Computed values

- VSn4 (I-42m): rMS-RPBEl density of states within about 0.4 eV of the Fermi level 0.456 states/eV per atom